Formula & Case & Method & Remark & Interfacial Pb–Ag contact density (Pb in the film, Ag in the electrode) [per nm²] & Minimum Pb(film)–Ag(electrode) interatomic distance d$_{min}$ [Å] & Average Pb(film)–Ag(electrode) bond length [Å] \\
\hline
tetragonal (P4mm) PbTiO$_3$(001) sandwiched between short-circuited Ag(001) electrodes & 16 cation planes thick, ending in TiO2 below and PbO above, fcc Ag strained to fit the film, abrupt single-domain model, polarized toward the top interface, reached by spontaneous reversal from the opposite polarity, at the interface that the polarization points toward & r2SCAN+rVV10 & not checked against measurements; the electrode is strained by up to 5.0%; the film reconstructed here & 6.6 & 2.82 & 2.82 \\